Ba<sub>2</sub>TiNbS<sub>6</sub> (space group P-3m1)
functional: WC
remark: doubtful: it includes the strain energy of another functional's geometry
formation energy from the elements: -1.67 eV per atom

ordered Ga<sub>0.5</sub>Al<sub>0.5</sub>P (space group Pmc2<sub>1</sub>)
functional: r²SCAN
hole conductivity effective mass (directional harmonic mean): 0.367 mₑ